| Formula | System | Functional | Remark | Harmonic frequency [cm-1] | Anharmonic wavenumber estimated from a Morse potential [cm-1] | Harmonic frequency with H replaced by D [cm-1] |
|---|---|---|---|---|---|---|
| α-cristobalite SiO2(101) with 4.9 single silanols per nm² | band of the O-H stretch of OH bonded to Hf (the lower in wavenumber of 2 such; one mode per cell) at the reacting site after the step Hf-O-H* + Ti(OMe)4 → Hf-O-Ti(OMe)3* + MeOH (earlier: HfCl4 binds at O-H and loses Cl as HCl, then H2O replaces the grafted group's Cl with OH, releasing HCl (three times)), 1.6 nm² cell | r²SCAN+rVV10 | such values missed their lab check in r2SCAN+rVV10; the product may have lower forms | 3807 | 3622 | 2770 |